Computed values

* otherwise H-covered Ge(001)-2×1, reaction SiH3* + H* → SiH2* + H2(g) (elimination from an adsorbed fragment; the group's H leaves with the other site's H) at neighbouring atoms of two dimers in one row (Ge-SiH3 and Ge-H), 2.56 nm² cell: rev-vdW-DF2//r2SCAN+rVV10 (remark: not checked against measurements; the path's product lies well above the lowest) reaction energy with products at infinite separation 1.75 eV, reaction energy to the adsorbed products, before desorption 1.70 eV, product desorption energy 0.05 eV
* a-Al2O3 with a surface fluorine concentration of 7.2 at./nm², etch step *AlF + HCl(g) → *AlF-Cl + H (on 1 O) (HCl splitting its H-Cl bond), at a site with one Al that starts bonded to F at 1.78, O at 1.80, O at 1.88, O at 1.88 and O at 1.88 Å, 1.11 nm² cell: r2SCAN+rVV10 (remark: a surface atom is also pulled from its site; one patch of a glass that a learned potential made; one site of one small amorphous model; the surface is metastable, as it has a lower form) equilibrium length of the product's new Al-Cl bond 2.08 angstrom
* diamond cubic Si in Fd-3m, Pt on Si's site next to interstitial F, charge 0, spin 1/2, about Cs symmetry, nucleus: Pt with 4 Si at 2.25 to 2.35 Å, part of the defect and with the most spin: PBEsol on HSE06 geometries (remark: transition-metal guests' couplings missed their lab check; not a gapped ground state in this method; sensitive to the k-mesh; the orbital term is left out, and may be large) b(¹⁹⁵Pt) (A∥ = a_iso + 2b) 157 MHz
* cubic Pt in Fm-3m, free-standing [100] nanowire (d = 1.25 nm), 32 atoms per unit cell: PBEsol + non-self-consistent spin-orbit coupling density of states at the Fermi level 1.77 states/(eV atom)
* dissociation of adsorbed CH3CHCHC into CH2CHCHC* and H* on Si-terminated Mo3Si(110): rev-vdW-DF2 (remark: not checked against measurements) ΔrE for separately adsorbed species 0.50 eV
* gaseous InMe(acac), name: (acetylacetonato)(methyl)indium: ωB97M-V//ωB97X-D3(BJ) In 5s contribution to the orbital occupied by the extra electron at the optimized anion geometry 33 %, In 5p contribution to the orbital occupied by the extra electron at the optimized anion geometry 29 %, C 2p contribution to the orbital occupied by the extra electron at the optimized anion geometry 26 %, C 2s contribution to the orbital occupied by the extra electron at the optimized anion geometry 4 %, fraction of the relaxed anion's excess-electron orbital outside the occupied free-atom shells 4 %, root-mean-square radius of the excess electron's orbital at the optimized anion geometry 2.2 angstrom
* Rh_4 cluster on graphene, unreacted adsorbed state: r2SCAN+rVV10 (remark: this method missed its lab check) energy of the heaped or upright form less the flat-lying form -0.73 eV
* amorphous InGaZnO4 with a low mass density of 5.53 g cm⁻³, O atom (bonded to 2 In and 1 Ga; 3.83 Å from the defect) at an O vacancy holding one H (charge +1; as H on metal; the missing O was bonded to 4 In; nearest metals In at 2.2 Å, In at 2.3 Å, In at 2.5 Å, In at 2.5 Å and Ga at 3.5 Å): LAK on r2SCAN geometries (remark: such values missed their lab check; a learned potential made the glass) ¹⁷O NMR quadrupolar coupling parameter C_Q 6.55 MHz
* aqueous [Cu(C2H3N3)(OH)], linear, singlet, ligand bound by 1 ring N, protonated at ring N; ligand, in any protonation state: 1,2,4-triazole: B3LYP-D4/C-PCM with no outer waters Cu–N(ring) distance 1.892 angstrom, copper–hydroxide bond length 1.842 angstrom
* dissociative electron capture by gaseous TeO2Cl2 to give TeOCl2 + O⁻: PBE0-D3(BJ)//ωB97X-D3(BJ) (remark: not checked against measurements) thermodynamic threshold energy at 0 K 0.53 eV
* gas-phase reaction Mg(acac)2(NH2Me) → Mg(acac)2 + MeNH2, acac: acetylacetonato: PBE0-D3(BJ) (remark: not checked against measurements) bond dissociation enthalpy at 298 K 59.7 kJ/mol, molar reaction entropy Δ_rS_m at 298 K and 1 bar 141 J/(mol K)
* Si-terminated IrSi(011) slab (axes b < a < c) carrying adsorbed SiF3: optB88-vdW//rev-vdW-DF2 (remark: the same calculation in rev-vdW-DF2 missed its lab check) formation energy relative to HF(g), SiH4(g) and H2(g) -5.23 eV
* gaseous CoFCl2, name: dichlorofluorocobalt: binary-encounter-Bethe (BEB) theory on Hartree-Fock orbitals with an ωB97M-V threshold (remark: not checked against measurements; Hartree-Fock's electronic state may differ from DFT's) electron-impact total ionization cross section (TICS) at 12 eV 0.0103 Å², electron-impact total ionization cross section (TICS) at 15 eV 0.559 Å², electron-impact total ionization cross section (TICS) at 20 eV 2.52 Å², electron-impact total ionization cross section (TICS) at 30 eV 5.45 Å², electron-impact total ionization cross section (TICS) at 50 eV 8.16 Å², electron-impact total ionization cross section (TICS) at 70 eV 8.93 Å²
* cubic BAs in F-43m, W on B's site, charge -1, W relaxed off the site, like an interstitial beside a vacancy, no free-carrier scattering, 1e20 defects/cm³: r2SCAN + T-matrix and Boltzmann transport (remark: this method missed its lab check on dopants that give free carriers; rough, as its electronic state depends on the k-points) lattice thermal conductivity κL at 200 K 86.7 W/(m·K), lattice thermal conductivity κL at 400 K 55.8 W/(m·K), lattice thermal conductivity κL at 600 K 45.2 W/(m·K)
* amorphous InGaZnO_x (In/Ga/Zn molar ratio 3/2/1), O atom (bonded to 2 Ga and 1 Zn; 3.88 Å from the defect) at an O vacancy holding one H (charge -1; as H on metal; the missing O was bonded to 2 In and 2 Ga; nearest metals In at 2.0 Å, In at 2.3 Å, Ga at 2.3 Å, Ga at 2.3 Å and In at 2.9 Å): LAK on r2SCAN geometries (remark: such values missed their lab check; a learned potential made the glass; it may ionize in a larger cell; metals trap two of the electrons, and in HSE06 such forms are almost never as stable as charge +1) ¹⁷O NMR quadrupolar coupling parameter C_Q 3.57 MHz
* hydroxylated bixbyite In2O3(111) (3.4 bridging OH nm⁻²) after exchange of 0.6 OH nm⁻² for F, 1.78 nm² surface cell: HSE06//r2SCAN+rVV10 surface-modification-induced change in vacuum level relative to the electrostatic potential at the slab center 0.25 eV
* tetragonal CuPSiZr in P4/nmm, after r2SCAN structural relaxation: LAK + Boltzmann transport with a constant mean free path (remark: the same calculation in r2SCAN missed its lab check; a component's sign depends on the scattering that is assumed; so anisotropic that a polycrystal's value can lie far from the mean) 295 K ordinary Hall coeff. (low field, B along a, − for electrons, + for holes) -12.0 ×10⁻¹⁰ m³/C, ordinary part of the weak-field Hall coefficient at 295 K for H//c (RH < 0 if electron-like) -0.924 ×10⁻¹⁰ m³/C, ordinary Hall coefficient R0 in the weak-field limit at 295 K, averaged over directions (negative for electron-like carriers) -8.29 ×10⁻¹⁰ m³/C
* wurtzite-type GaN with magnesium substituted on 8.33% and titanium on 8.33% of the cation sites, cell and ions relaxed to zero stress, single Ga40Mg4Ti4N48 SQS cell: HSE06 (remark: the same calculation in r2SCAN+rVV10 missed its lab check) basal-plane high-frequency permittivity ε∞,11, 3 ∥ c 5.25, ε∞ parallel to c 5.45
* Ti(CH3)Cl3/γ-TiAl(110) (Al-terminated): detailed balance with unit sticking on optB88-vdW//rev-vdW-DF2 (remark: the same calculation in rev-vdW-DF2 missed its lab check on binding energies) log10 of the desorption rate constant in s⁻¹ at 200 °C -5.9, log10 of the desorption rate constant in s⁻¹ at 300 °C -1.7, log10 of the desorption rate constant in s⁻¹ at 400 °C 1.3
* nickel adatom on the L1_2-type Ni3Si(110) face terminated by both nickel and silicon, ideal surface with the energetically preferred termination: RPBE (remark: not checked against measurements; uses lower magnetic states in which it wasn't relaxed) effective formation energy at 300 °C relative to the stoichiometric bulk crystal 0.30 eV
* amorphous Ga-Zn mixed oxide with a molar Ga-to-Zn ratio of 1:2, O atom (bonded to 1 Ga and 3 Zn; 3.56 Å from the defect) at interstitial H (charge +1; as a hydroxyl; nearest metals Zn at 2.5 Å, Zn at 2.7 Å, Zn at 2.8 Å, Ga at 2.8 Å and Ga at 3.1 Å): r²SCAN (remark: not checked against measurements; a learned potential made the glass; includes a lasting rearrangement of the glass; without the cell's charged background, about 0.2 eV higher per unit of positive charge; with the core hole its sign may differ) initial-state O 1s binding energy relative to the average for oxygen in the defect-free film 0.43 eV, O 1s binding energy shift without final-state effects, relative to the same atom in the absence of the defect 0.02 eV
* α-quartz SiO2(0001) with 9.7 F per nm², recoil ejection of F from the surface, kick along the outward normal to the F atom, which has 1 F-Si bond to the surface and is outermost, 1.44 nm² cell at 0 K, one trajectory after a recoil of 8.681 eV: r2SCAN molecular dynamics force pulling the F atom back toward the surface at 5.97 fs 5.00 eV/Å, force pulling the F atom back toward the surface at 13.07 fs 4.26 eV/Å, force pulling the F atom back toward the surface at 22.09 fs 2.68 eV/Å, force pulling the F atom back toward the surface at 33.62 fs 1.27 eV/Å, force pulling the F atom back toward the surface at 47.55 fs 0.61 eV/Å, force pulling the F atom back toward the surface at 63.38 fs 0.33 eV/Å
* gaseous ZrCl3(NH2): PBE0-D3(BJ) molecular dipole 2.80 D, E_HOMO -8.43 eV, calculated E_gap (HOMO-LUMO) 6.22 eV, zero-point vibrational energy 72.8 kJ/mol, standard molar entropy at 298 K 400 J/(mol K), harmonic wavenumber of the strongest infrared band 472 cm^-1
* gaseous CI2, name: diiodomethylene: B2GP-PLYP-D3(BJ)//ωB97X-D3(BJ) ionisation energy (vertical) 8.59 eV, adiabatic ionization energy (AIE) 8.00 eV